formula	space group	system	method	result
trigonal Sn₂Au₂CaSr	P3̄m1	Eu at the Sr position (Eu_Sr), sublattice concentration 1/6	r2SCAN	density of states within about 0.4 eV of the Fermi level 0.510 states/eV per atom; spin polarisation near the Fermi level 28.68 %; net spin moment of the cell 7.102 μB; largest spin moment on one atom 6.929 μB
CaY2Ag6	P6/mmm	neutral Y vacancy, 27-atom cell	r2SCAN	density of states within about 0.4 eV of the Fermi level 0.519 states/eV per atom
tetragonal Zn₂CuPt₉	P4/mmm	Au at the Zn position (Au_Zn), x_Au = 12.5%	r2SCAN	density of states within about 0.4 eV of the Fermi level 0.751 states/eV per atom
hexagonal Zr₂HfN₃	P6̄m2	neutral Zr vacancy (V_Zr) (site 3 of 3), supercell size: 48 atoms	mBEEF	density of states within about 0.4 eV of the Fermi level 0.249 states/eV per atom